Simulation summary

bare α-Al2O3(0001), surface Al atom (bonded to 5 O; 0.7 Å below the adsorbate-free surface's top heavy atom) beside intact adsorbed MgCp2, coverage 0.73 per nm²; PBEsol ΔSCF on r2SCAN+rVV10 geometries (remark: its lab check passed, but had no case like this; partly dissociated, with a bond stretched by over 18%; its calibration, in a metal, may not carry over); Al 2p3/2 XPS binding energy referred to the vacuum level of the surface before adsorption and calibrated to a single measured peak: 78.34 eV